We ran DFT-r2SCAN on Lu2Au2In in P4/mbm and found that its size of the Au NMR quadrupolar coupling CQ is 219 MHz and its frequency of the uppermost Au NQR line is 126 MHz.
When BaAuGa2Sn in Imm2 is calculated with DFT-r2SCAN, the size of the Au NMR quadrupolar coupling CQ is 98.0 MHz and the frequency of the uppermost Au NQR line is 55.1 MHz.
We ran r2SCAN+rVV10 on Rb2Hg2SnBr8 in C2/m and found that its size of the Hg NMR quadrupolar coupling CQ is 421 MHz and its frequency of the uppermost Hg NQR line is 212 MHz.
When LaIrAl4 in Cmcm is calculated with DFT-r2SCAN, the size of the Ir NMR quadrupolar coupling CQ is 178 MHz and the frequency of the uppermost Ir NQR line is 91.1 MHz.